Simulation summary

Calculations on an In atom (neighbours O at 2.15, 2.23, 2.25, 2.30 and 2.47 Å; H at 1.75 Å; nearest metal Zn at 2.96 Å; 1.75 Å from the defect) at interstitial H (charge -1; as H on metal; nearest metals In at 1.7 Å, Ga at 2.7 Å, Zn at 3.0 Å, Zn at 3.3 Å and Ga at 3.5 Å) in underdense amorphous InGaZnO₄ of density 5.24 g/cm³ with LAK on r²SCAN geometries (remark: such values missed their lab check, which had only other elements; a learned potential made the glass; usually not the lowest form at this charge; the sign means little, as η is near 1) yield a C_Q (e²qQ/h) of ¹¹⁵In of -313 MHz and a ηQ of 0.95.

Calculations on an In atom (bonded to 5 O; 3.45 Å from the defect) at an O vacancy holding two H (charge 0; as two H on metals; the missing O was bonded to 1 In and 3 Ga; nearest metals Ga at 2.1 Å, Ga at 2.1 Å, In at 2.3 Å, Ga at 2.8 Å and In at 3.5 Å) in amorphous In-Ga mixed oxide with a molar In-to-Ga ratio of 1:5 with LAK on r²SCAN geometries (remark: such values missed their lab check, which had only other elements; a learned potential made the glass) yield a C_Q (e²qQ/h) of ¹¹⁵In of 288 MHz.